DFT results

a-SnO2, reaction Sn-O + NH3 → Sn-NH2 + H-O of one molecule with one Sn-O bond, reactant geometry, molecule beside one Sn–O bond (2.01 Å) picked for low saddle-point energy, attacked Sn bound to 6 O, leaving O shared by 3 Sn, angles of 132° and 138° with this bond
functional: r²SCAN+rVV10
remark: a learned potential made the glass; other bonds change too
net atomic charge on the attacked Sn (Bader): 2.56 e
partial charge (Bader) on the leaving O: -1.25 e
QTAIM charge of the molecule's N atom: -1.35 e
Bader charge on the transferred H atom: 0.48 e